Computed values

We ran HSE06 hybrid DFT on C on N's site next to a vacancy of N in β-Si3N4 (space group P63/m) (charge -1, spin 1/2, on the N site with 3 Si at a mean 1.73 Å and the N site with 3 Si at a mean 1.74 Å, about Cs symmetry, nucleus: N with 3 Si at 1.73 to 1.74 Å, 4.16 Å from the atom with the most spin, mean of 2 alike) and found that its nitrogen-14 hyperfine interaction tensor eigenvalue closest to zero is 1.98 MHz, its intermediate-magnitude principal value of the ¹⁴N hyperfine tensor is 2.01 MHz, its largest-magnitude principal component of the nitrogen-14 hyperfine interaction is 2.59 MHz and its core-polarization contribution to the ¹⁴N isotropic hyperfine coupling constant is -0.10 MHz.
We ran LAK on r2SCAN geometries on an O atom (bonded to 2 Ga and 1 Zn; 3.62 Å from the defect) at interstitial H (charge -1; as a hydroxyl; nearest metals Zn at 2.4 Å, Ga at 2.4 Å, Ga at 2.9 Å, Ga at 3.1 Å and Ga at 3.6 Å) in a-GaZnO (Ga:Zn = 5:1) (remark: such values missed their lab check; a learned potential made the glass; metals trap two of the electrons, and in HSE06 such forms are almost never as stable as charge +1; includes a lasting rearrangement of the glass) and found that its ¹⁷O quadrupole coupling constant (C_Q) is -5.17 MHz.
When an N atom (bonded to 2 H and C, and to Zn of the surface; donating 2 H bonds to O) of intact adsorbed aniline on hydroxylated wurtzite ZnO(0001), with 5.6 bridging OH per nm² (coverage 0.92 per nm²) is calculated with r2SCAN ΔSCF on r2SCAN+rVV10 geometries (remark: not checked against measurements; the slab has an unscreened polarization field; a bond of the surface opens), the N 1s binding energy minus that of N bonded to 2 H and C in gas-phase aniline is -2.15 eV, the initial-state part of the N 1s shift (relative to N bonded to 2 H and C in gaseous aniline) is -0.40 eV and the final-state (screening) part of the N 1s shift (relative to N bonded to 2 H and C in gaseous aniline) is -1.75 eV.
When 4H-SiC (P63mc) with In on 2.78% of the Si sites (1.3×10²¹ cm⁻³) (periodic array of neutral dopants, site beside 4 C (hexagonal), at the undoped r2SCAN lattice, site symmetry 3m, no spin-orbit coupling) is calculated with TASK on r2SCAN geometries (remark: not checked against measurements; another form is close in energy, and other methods may prefer it; its carriers are neither clearly free nor bound), the CBM shift upon doping, with host-core alignment is 0.089 eV, the spectral weight retained by the conduction band edge is 97 %, the In share of the CB edge is 1.6 % and the conduction band edge spin splitting (minority minus majority) is 0.008 eV.
We ran PBE0-D3(BJ)//ωB97X-D3(BJ) on the gas-phase dissociative ionization e⁻ + YCl2(NHMe) → YCl2⁺ + NHMe + 2 e⁻ (remark: not checked against measurements) and found that its thermodynamic energy threshold E$_{thr}$ at 0 K is 10.46 eV.
When a single Na adatom on suspended graphene containing a triple vacancy is calculated with RPBE on r2SCAN+rVV10 geometries (remark: the same calculation in r2SCAN+rVV10 missed its lab check), the binding energy at the global-minimum site with respect to the free atom, positive if bound is 2.07 eV, the E$_{TS}$ − E$_{free}$ atom for penetration through the sheet is 0.29 eV, the relative energy of the deepest site (zero: adatom on pristine sheet) is -1.63 eV and the saddle-point energy for permeation through the sheet, relative to an adatom on the pristine sheet is 0.73 eV.
We ran LAK on r2SCAN geometries on the F-43m InP host with selenium incorporated at 3.7% of the phosphorus lattice positions (7.3×10²⁰ cm⁻³) (without spin-orbit coupling, r2SCAN+rVV10 cell size and shape kept as before doping, periodically spaced neutral dopants) (remark: the same calculation in HSE06 missed its lab check; the Fermi level is uncertain; the sampled k-points may miss some valleys) and found that its E$_{F}$ − E$_{V}$ is 2.432 eV and its blue shift of the absorption edge is 0.918 eV.
When an adsorbed Ge monomer on graphene is calculated with GGA-PBEsol (remark: the same calculation in r2SCAN+rVV10 missed its lab check on barriers), the adatom migration barrier for hopping in the most favourable direction is 0.042 eV.
When a polar o-phase (Pca21) Hf$_{0.5}$Zr$_{0.5}$O$_{2}$ (001) film with 2 layers of metal ions and vacuum on both sides (polar c axis, alternating Hf/Zr planes, 1 × (F⁻ added to the positive face, O → F on the negative face) per 26 Å² surface cell) is calculated with HSE06 on r2SCAN+rVV10 geometries (remark: not checked against measurements), the polymorph energy of the bulk from which the slab was cut, measured from the monoclinic (P21/c) bulk is 67.1 meV per cation.
When surface-bound CH$_{3}$CH on (10$\bar{1}$1)-oriented hexagonal MoSi$_{2}$ with silicon termination is calculated with r2SCAN+rVV10//rev-vdW-DF2 (remark: the same calculation in rev-vdW-DF2 missed its lab check), the formation energy referenced to gas-phase CH$_{4}$ and H$_{2}$ is 1.03 eV.
We ran r2SCAN+rVV10 on the etch step (*Ge)(*GeH)(*Si)Si(OH) + H2O(g) → (*Ge)(*Si)Si(OH)2 + *GeH2 (H2O breaking the Si-Ge dimer bond) on Si$_{0.5}$Ge$_{0.5}$(100)(2×1) with two H per dimer (one on each atom) (silicon atom with starting bonds of 1.66 Å to oxygen, 2.36 Å to silicon and 2.40 and 2.46 Å to germanium, losing the 2.46 Å bond, 1.22 nm² simulation cell) (remark: one random arrangement of the alloy) and found that its zero-point energy term ΔZPE in the reaction barrier from the adsorbed state is -0.03 eV, its ZPE correction to the transition-state energy relative to the separated reactants is 0.06 eV, its ΔZPE_ads (before reaction) is 0.09 eV and its ZPE correction to the reaction energy (separated reactants → product) is 0.00 eV.
When gaseous CdF2⁺ (doublet, cation of: cadmium difluoride) is calculated with ωB97X-D3(BJ), the shortest Cd–F bond length (central atom to ligand) is 1.900 Å, the longest centre–ligand distance r$_{max}$(Cd–F) is 2.323 Å and the θ(F–Cd–F) is 180 deg.